transition-state theory on r2SCAN+rVV10 gives (cyclopentadienyl)tris(dimethylamido)hafnium adsorbed on a full inhibitor layer of 1,2,4-triazole (bound by triazole + OH* → C2H2N3* + H2O; 4.2 per nm²), less one molecule per cell, on amorphous HfO2 with 6.7 OH per nm² (1.19 nm² cell) (remark: not checked against measurements; one patch of a glass that a learned potential made; with estimated vibrations) a Arrhenius activation energy of molecular desorption (250 °C) of 0.89 eV, a log10 of the prefactor of molecular desorption in s⁻¹ (250 °C) of 19.1, a log10 of the rate constant of molecular desorption in s⁻¹ (150 °C) of 8.5, a log10 of the rate constant of molecular desorption in s⁻¹ (250 °C) of 10.5 and a log10 of the rate constant of molecular desorption in s⁻¹ (350 °C) of 11.9.